1. TiCuGe in P4/nmm: SevenNet-l3i5 (machine-learned potential) shear modulus (VRH average) 51.72 GPa, Young's modulus (Voigt–Reuss–Hill average) 137.6 GPa, elastic stiffness c11 170.5 GPa, elastic stiffness c12 123.3 GPa, elastic stiffness c13 92.41 GPa, elastic stiffness c33 264.8 GPa